compound	space group	system	functional	work function [eV]
RhCo₂(100) surface	#129	slab thickness = 6.5 Å	optPBE-vdW	4.70
SrNiCu₂(101̄0) surface	#166	slab thickness = 5.9 Å	DFT (PBEsol)	3.55
MgLa₂Y(100) surface	#12	slab thickness = 13.1 Å	hybrid DFT (HSE06)	3.01
IrCo₂Al	-	(110) surface slab, ≈7-Å-thick layer	SOGGA	4.96
MgMoN2	P63/mmc	(11-20) surface, 5.8 Å film	MS1	3.24
Au₈CuIn₂(001) surface	#71	slab thickness = 17.7 Å	DFT (PBEsol)	4.66
Pd₄Ag(101̄1) surface	#166	slab thickness = 9.5 Å	DFT (r2SCAN)	4.83
LaScPd2	P4/mmm	(110) surface, 7.2 Å film	DFT (PBEsol)	3.09